Computed values

Crystal	Space group	Case	Functional	Remark	Result
C	Fd-3m, no. 227	vacancy adjacent to a substitutional germanium impurity (VC–GeC), charge 0, spin 1, about D3d symmetry, nucleus: C with 4 C at 1.53 to 1.56 Å, 1.53 Å from the atom with the most spin, mean of 6 alike	DD-PBE0 on HSE06 geometries	-	isotropic ¹³C hyperfine coupling a -4.08 MHz; axial ¹³C hyperfine coupling b (A∥ = a + 2b) 0.46 MHz; net spin on the atom (in its Voronoi cell) -0.001 electrons
the aqueous cleavage of the Si-O bond of Si(OSiH3)(OH)F-OSiH3 (a cluster model of SiO2) by HO2⁻ (keeping its O-O bond)	-	3 further explicit waters, etchant at 1 mol/L, associative path	r2SCAN-D4/SMD//B3LYP-D4	this method missed its lab check	Gibbs energy barrier at 25 °C (largest rise from the reactants or any minimum reached first) 61.0 kJ/mol; log10 of the Eyring rate per bond in s⁻¹ (25 °C, 1 mol/L of etchant) 2.1